Computed values

crystal; space group; case; theory; remark; result
cristobalite-like germanium(IV) selenide; #122; Rh on the Ge site; HSE; "less sure for a partly filled d or f shell; the host's gap may be too narrow"; "donor level (+/0) above Ev 0.40 eV; donor level (+/0) below Ec 2.05 eV; acceptor level (0/-) above Ev 0.99 eV; acceptor level (0/-) below Ec 1.46 eV; transition level (-/3-) above Ev 2.01 eV; transition level (-/3-) below Ec 0.44 eV"
clean Ir(111); -; "band of the bend of CH bonded to two C and Ru (mixed with the C-C stretch of CH bonded to two C and Ru; the 4th highest in wavenumber of 6 such; 2 modes per cell) at the reacting site after the step RuCp2 → Ru(C5H5)* + C5H5*, 1.0 nm² surface cell"; rev-vdW-DF2; "such values missed their lab check in r2SCAN+rVV10; the product may have lower forms"; intensity-weighted mean harmonic frequency 992 1/cm
a-InZnO (In:Zn = 1:1); -; "O atom (bonded to 4 In; 3.27 Å from the defect) at an O vacancy (charge +2; the missing O was bonded to 3 In and 1 Zn; nearest metals In at 2.0 Å, Zn at 2.2 Å, In at 2.4 Å, In at 2.5 Å and In at 3.5 Å)"; LAK on r2SCAN geometries; "such values missed their lab check; a learned potential made the glass"; ¹⁷O QCC (C_Q) -2.39 MHz
HfSiO4; I41/amd; Ge on Hf's site, charge +1, spin 1/2, about C1 symmetry, nucleus: O with 1 Si at 1.64 Å and 2 Hf at 2.15 to 2.24 Å, 2.53 Å from the atom with the most spin; HSE; -; "principal component of A(¹⁷O) with the smallest absolute value 0.68 MHz; ¹⁷O principal hyperfine coupling constant (middle by magnitude) 1.26 MHz; ¹⁷O principal hyperfine coupling constant (largest in magnitude) -56.4 MHz; core contribution to the ¹⁷O Fermi contact term 15.9 MHz"
O_i near the a-HfO2/1L-WS2 interface; -; 0.1 Å into the monolayer WS2 from interface 1, bonded to 1 S at charge 0, bonded to 1 H + 1 Hf at charge -2; HISS; "one site in one model; a metastable level in HSE06; the defect moves or rebonds away from this site; the same calculation in HSE06 missed its lab check"; Et − EV (-1/-2, ML WS2) 0.39 eV
low-cristobalite SiO2(101) (single-silanol coverage: 4.9 nm⁻²); -; band of the torsion of OH bonded to Si (one mode per cell) at the reacting site before the step O-Hf(OMe)3* → O-HfH(OMe)2* + H2C=O (earlier: Hf(OMe)4 monomer binds at O-H and loses OMe as MeOH), 1.6 nm² surface cell; rev-vdW-DF2; not checked against measurements; IR intensity per cell with the field normal to the surface 6.7 km/mol
theta-aluminum(III) oxide; #12; defect pair of N on the O site and F on the O site, charge +1, spin 1/2, on the O site with 3 Al at a mean 1.83 Å and the O site with 3 Al at a mean 1.79 Å, about C1 symmetry, nucleus: O with 3 Al at 1.76 to 1.89 Å, 2.72 Å from the atom with the most spin; HSE; -; "isotropic part of the ¹⁷O hyperfine tensor -2.29 MHz; uniaxial hyperfine constant b of the oxygen-17 nucleus (A∥ = a + 2b) -2.78 MHz; ¹⁷O quadrupole coupling constant 3.31 MHz; asymmetry of the EFG tensor 0.15; site spin magnetisation (Voronoi-cell integration) 0.013 electrons; PAW-sphere p spin population of the atom 0.012 electrons"
β-Si3N4(0001) with 6.0 NH2 and 6.0 NH per nm²; -; "etch step (*N)2SnF2 + HCl(g) → (*N)SnClF2 + *NH (HCl breaking the Sn-N back bond; once the site has reacted with 1 HF; Sn in place of the reacting Si atom; the site also has a dative bond to *NH2), 1.50 nm² cell"; r2SCAN+rVV10; "not checked against measurements; a proton is already shared or passed in the adsorbed state"; adsorption energy E_ads before reaction (negative = exothermic) -1.19 eV
a-SiO2 with one OH per six Si and one extra Ga atom; -; lowest-energy site per supercell, averaged over supercells; HSE06 on r2SCAN geometries; "not checked against measurements; the glass is a bond-switching model"; "transition level (3+/+) above Ev 1.44 eV; donor level (+/0) above Ev 5.46 eV"
H2O2-induced oxidation in water of the Ga–P linkage in a Ga(OH)2(H2O)–PH2 cluster representing GaP; -; reactants plus 3 explicit H2O, etchant conc. 1 M, multistep oxidative route; LC-ωPBE-D3(BJ)/SMD//B3LYP-D4; "this method missed its lab check; the change with temperature is unreliable; the metal has fewer neighbors than in many solids, so may react far more easily than its film; the metal may hold too few waters; ωB97M-V's barriers on metals are below measured ones"; decadic logarithm of the Eyring–Polanyi rate per bond in s⁻¹ at 80 °C with etchant at 1 mol dm⁻³ -5.6
a-InGaO (In:Ga = 1:5); -; Ga atom (bonded to 4 O at 1.82 to 1.88 Å) (the lower in coupling of 2 such), melt-quench model no. 5, without defects; r2SCAN with semicore states; "such values missed their lab check; a learned potential made the glass"; ⁷¹Ga NMR quadrupolar coupling parameter C_Q 15.9 MHz
tungsten monocarbide; #187; Br at a vacancy trap on the W sublattice; r2SCAN+rVV10 on rescaled r2SCAN geometries; "not checked against measurements; the small cell strains the interstitial, raising its energy"; "base-10 logarithm of the number of vacancies per host atom needed to bind half of the bromine atoms at 100 °C -108.5; base-10 logarithm of the number of vacancies per host atom needed to bind half of the bromine atoms at 400 °C -60.6; base-10 logarithm of the number of vacancies per host atom needed to bind half of the bromine atoms at 800 °C -38.3"
aqueous-phase reaction of NH2O⁻ with SiH(SiH3)(OH)-SiH3 (Si cluster model) that breaks the Si-Si bond; -; 3 additional explicit water molecules, 1 M etchant, associative mechanism; ωB97M-V/SMD//B3LYP-D4; this method missed its lab check; "electronic energy of the entrance-channel complex relative to the separated-reactant asymptote -82.2 kJ mol⁻¹; E_elec rel. to isolated reactants (TS1, Si-O formation/H transfer) -58.6 kJ mol⁻¹; electronic energy of the first intermediate (adduct) relative to the separated reactants -76.0 kJ mol⁻¹; electronic energy of transition state 2, where the silicon–silicon bond breaks, relative to infinitely separated reactants -52.8 kJ mol⁻¹; E_elec rel. to isolated reactants (2nd intermediate, bond broken, new group on centre) -64.0 kJ mol⁻¹; ΔE(TS3, H transfer) relative to isolated reactants -53.9 kJ mol⁻¹"
4H-SiC; P63mc; P on C's site next to Ti on Si's site, 4H polytype, charge 0, spin 1/2, on the quasi-cubic site of C and the quasi-cubic site of Si, about Cs symmetry, nucleus: Ti with 4 C at 1.97 to 2.40 Å, 1 P at 2.36 Å and 1 Si at 2.63 Å, part of the defect and with the most spin; PBEsol on HSE06 geometries; "transition-metal guests' couplings missed their lab check; not fully relaxed; the orbital term is left out, and may be large"; ⁴⁷Ti anisotropic hyperfine coupling b (A∥ = a + 2b) 7.87 MHz
lead(II) zirconate; #55; Zn on the Pb site, site 4g, CN = 4 (O), d_avg = 2.50 Å; r²SCAN; this charge state isn't settled; "r_min(Zn–O), charge state q = +1 2.04 angstrom; displacement of Zn from the lattice site in charge state +1 0.58 angstrom; r_min(Zn–O), charge state q = 0 2.05 angstrom; displacement of Zn from the lattice site in charge state 0 0.56 angstrom; r_min(Zn–O), charge state q = -2 2.83 angstrom; displacement of Zn from the lattice site in charge state -2 0.36 angstrom"
diamond cubic Si; Fd-3m; In on Si's site next to Te on Si's site, in its lowest form at each charge; DD-r2SCAN; -; "Ω_rel at q = 0 22.7 Å³; formation energy sensitivity to equibiaxial tensile strain in the (001) plane for the defect with charge 0, ∂E_form/∂ε -177 meV/%; rate of change of the formation energy with uniaxial-stress tensile strain along [110], q = 0, lowest value over orientations -107 meV/%; strain derivative of the defect formation energy for uniaxial stress along [110] (tensile strain positive), charge state 0, maximum over defect orientations -59 meV/%"
titanium diboride; #191; Mn diffusing by the vacancy mechanism, substitutional on the Ti site, paired with V_Ti; optB86b-vdW on r2SCAN geometries; -; Mn magnetic moment in the lowest-energy configuration 1.64 Bohr magnetons
bare GaN(10-10) surface; -; ordered monolayer of the phosphonic acid C6H2F5O3P (R-PO(OH)2 → RPO3H* + H*, R = pentafluorophenyl, H* on a surface anion); rev-vdW-DF2; "this kind of calculation missed its lab check; at one density or more, protons moved, so the layer isn't quite the equation's product"; most stable coverage by energy per molecule (among 2.43, 3.04 and 4.06) 3.04 molecules/nm²
indium gallium zinc oxide; #10; oxygen divacancy, Ga and Zn ordered in rows, charge +1, spin 1/2, on the O site with 3 In and 1 Zn at a mean 2.12 Å and the O site with 3 In and 1 Zn at a mean 2.12 Å, about C2h symmetry, nucleus: In with 4 O at 2.17 to 2.26 Å, 3.3 Å from the atom with the most spin, mean of 2 alike; HSE; this charge is never the stable one; "¹¹⁵In nuclear quadrupole coupling constant 236 MHz; asymmetry of the EFG tensor 0.71; site spin magnetisation (Voronoi-cell integration) 0.084 electrons; site-projected net spin of s character (PAW sphere) -0.011 electrons; PAW-sphere p spin population of the atom 0.020 electrons; atomic d spin population ρd (PAW sphere) 0.008 electrons"
gas-phase proton-transfer ligand exchange between RuOF4 and HN(CH3)2 forming RuO(N(CH3)2)F3 + HF; -; -; ωB97X-D3(BJ); -; "activation entropy ΔS‡ at 298 K and 1 bar for the singlet pathway from isolated reactants -178.0 J/(mol K); ΔE_ZPE (singlet TS minus separated reactants) -5.3 kJ mol⁻¹"
Bi3SbTe6; #166; As in an interstitial position, ordered structure, atoms exchanged with the bulk elements; HSE; "a lower state may be missing; not checked against measurements"; "ΔHf (EF = E_VBM + Eg/2) 1.70 eV; energetically most favorable charge state, Fermi level halfway between VBM and CBM 3 e; ΔEf(q = +3) with the Fermi energy at the VBM 0.62 eV; ΔEf(q = +1) with the Fermi energy at the VBM 1.48 eV; ΔEf(q = -1) with the Fermi energy at the VBM 2.36 eV"
reaction MoCp2Cl2* → Mo(cyclo[CCHCHCHCH])CpCl2* + H* on Mo(110) precovered with 11.4 O per nm²; -; supercell area of 1.75 nm²; rev-vdW-DF2; "this method missed its lab check on clean surfaces' barriers; the layer has a lower arrangement that the search missed; the layer rearranges into a higher form than its reference, and a lower one may exist"; ETS − EIS, with the adsorbed reactant as initial state 1.45 eV
dissociation of Ni(CH3N(CH2)CH2CH2N(CH3)CH3)* into Ni* and CH3N(CH2)CH2CH2N(CH3)CH3* on Al-terminated Ni2Al3(10-11); -; -; r2SCAN+rVV10//rev-vdW-DF2; "the same calculation in rev-vdW-DF2 missed its lab check; the surface itself rearranges"; ETS − EIS, with the adsorbed reactant as initial state 1.20 eV
bixbyite yttrium sesquioxide; -; defect pair of N on the O site and Hf on the Y site, charge +1, spin 1/2, on the Y site with 6 O at a mean 2.28 Å, about C1 symmetry, nucleus: N with 1 Hf at 2.14 Å and 3 Y at 2.40 to 2.50 Å, part of the defect and with the most spin; PBEsol on HSE06 geometries; -; "a_iso(¹⁴N) 15.0 MHz; ¹⁴N anisotropic hyperfine constant b (A∥ = a + 2b) 32.1 MHz; CQ(¹⁴N) 5.52 MHz; site spin magnetisation (Voronoi-cell integration) 0.765 electrons"
polar orthorhombic (Pca21) ZrO2 with Se on 3.12% of the anion sites; -; at zero stress, Zr32O62Se2 supercell without domain walls, tensor axes: 1 long axis, 3 along P (P = 0 in fluorite); r2SCAN+rVV10; not checked against measurements; "elastic constant C44 55 GPa; elastic constant C55 86 GPa; elastic constant C66 120 GPa"
substitutional B on the Ta site in amorphous Cu50Ta50; -; mean across local environments, one per site; PBEsol on r2SCAN geometries; "the same calculation in r2SCAN missed its lab check; a learned potential made the glass; other atoms move most in some hops; some hops don't start from their lowest state; some hops differ from the host atom's; only 1 site gave a value; sites were chosen for an easy hop of the host's atom"; ΔQ relative to Ta self-diffusion (ΔEm − Eb, vacancy mechanism, Eb > 0 for attraction) 0.60 eV
reaction HfCp(NH)Cl* → HfCp(NH)* + Cl* on Hf/N-terminated HfN(100); -; -; rev-vdW-DF2; this method puts whole depositions too far uphill; ΔEr (each adsorbed species calculated separately) 0.30 eV
polar orthorhombic (Pca21) Hf0.5Zr0.5O2; -; on a (101) polar-phase template at +2% epitaxial strain, in its own energetically favored orientation, one Hf16Zr16O64 quasirandom configuration; GGA-PBEsol; not checked against measurements; calculated VBM–CBM gap 3.95 eV
Sn(CH3)4 + HI → Sn(CH3)3I + CH4 (gas-phase protonolysis); -; -; ωB97X-D3(BJ); -; "entropy of reaction at 298 K and 1 bar 0.5 J/(mol K); ΣZPE(products) − ΣZPE(reactants) 11.7 kJ mol⁻¹"
B4 zinc monoxide; -; defect pair of an O vacancy and N on the O site, charge +1, Cs symmetry, local vibrational mode: the 2nd highest of 3 found about its light atoms; r²SCAN; "its lab check passed, but had no case like this; may lie within the host's longitudinal optical band"; "wave number within the harmonic approximation 609 1/cm; harmonic wavenumber after ¹⁴N → ¹⁵N isotopic substitution at the defect N atom 594 1/cm"
fifth transition state in the aqueous cleavage of the Si-N bond of Si(NH2)2(OH)-NHSiH3 (a cluster model of silicon nitride) by water; -; "6 further explicit waters, in pure water, associative path; at this point: H transfer"; B3LYP-D4/C-PCM; -; "r(Si–N_leaving) 1.978 angstrom; modulus of the imaginary frequency ωi 370 1/cm"
the aqueous cleavage of the Si-O bond of SiF3-OAl(OH)3⁻ (a cluster model of a silicate of Al) by H3PO4; -; 3 further explicit waters, etchant at 1 mol/L, associative path; ωB97M-V/SMD//B3LYP-D4; "this method missed its lab check; includes the metal's uptake of water; the metal may hold too few waters; forms with a further bridge, which can be much lower, were left out"; "electronic energy change from the isolated reactants to intermediate 3 (adduct) -98.8 kJ mol⁻¹; ΔE_elec of hydrogen-transfer TS4 relative to infinitely separated reactants -73.3 kJ mol⁻¹; electronic energy of the fourth intermediate (an adduct) with respect to the isolated reactants -87.6 kJ mol⁻¹; ΔEel(TS5, Si–O cleavage) vs. separated reactants -59.1 kJ mol⁻¹; ΔE_elec of the product complex vs. separated reactants -87.3 kJ mol⁻¹"